Computed values

Ta2VO6 (space group Pbcn) was studied in r²SCAN, where its shear modulus equals 77 GPa and its Young's modulus equals 199 GPa. RbFeMo2O8 (space group P-3) was studied in r2SCAN+U, where its shear modulus equals 18 GPa and its Young's modulus equals 38 GPa. LiSr$_{2}$IO$_{6}$ (space group Fm$\bar{3}$m) was studied in r²SCAN, where its shear modulus equals 61.3 GPa and its Young's modulus equals 152 GPa. cuprous ferrite (space group I$\bar{4}$m2) was studied in r2SCAN+U, where its shear modulus equals 16 GPa and its Young's modulus equals 45 GPa. Within r2SCAN+U, WO2 (space group P21/c) is found to have a shear modulus of 79 GPa and a Young's modulus of 201 GPa. Within r2SCAN+rVV10, HgZnAs$_{4}$ (space group P1) is found to have a shear modulus of 26 GPa and a Young's modulus of 68 GPa. BiFe$_{2}$O$_{5}$ (space group Pbam) was studied in r2SCAN+U, where its shear modulus equals 64 GPa and its Young's modulus equals 161 GPa. CeTaC$_{2}$ (space group R$\bar{3}$m) was studied in r²SCAN, where its shear modulus equals 147 GPa and its Young's modulus equals 360 GPa. Nb3Al2C (space group P4132) was studied in r²SCAN, where its shear modulus equals 124 GPa and its Young's modulus equals 307 GPa. Within PBEsol, VMo3N4 (space group P63mc) is found to have a shear modulus of 223 GPa and a Young's modulus of 555 GPa. Ba$_{2}$NiTe$_{3}$O$_{12}$ (space group R$\bar{3}$m) was studied in r2SCAN+U, where its shear modulus equals 51 GPa and its Young's modulus equals 130 GPa. Within r²SCAN, TaBeB (space group P$\bar{6}$2m) is found to have a shear modulus of 154 GPa and a Young's modulus of 380 GPa. ScCoNi$_{4}$ (space group F$\bar{4}$3m) was studied in r²SCAN, where its shear modulus equals 86 GPa and its Young's modulus equals 222 GPa. TiMoC$_{2}$ (space group P6$_{3}$/mmc) was studied in r²SCAN, where its shear modulus equals 219.6 GPa and its Young's modulus equals 535 GPa. Cr$_{3}$GeC (space group Cmcm) was studied in PBEsol, where its shear modulus equals 116 GPa and its Young's modulus equals 297 GPa. Ni$_{4}$SbAs$_{3}$ (space group P$\bar{6}$m2) was studied in r²SCAN, where its shear modulus equals 52 GPa and its Young's modulus equals 139 GPa.